Calculated properties

compound & symmetry & method & theoretical band gap [eV] \\
\hline
GeAs$_2$Te$_4$ & R-3m & HSE06 & 0.45 \\
BaV(BO$_3$)$_2$ & R-3 & HSE06 & 2.74 \\
K$_3$Mn$_4$F$_{12}$ & Im-3m & r2SCAN+U & 0.00 \\
Ni3GeSe5 & P2/m & HSE06 & 0.13 \\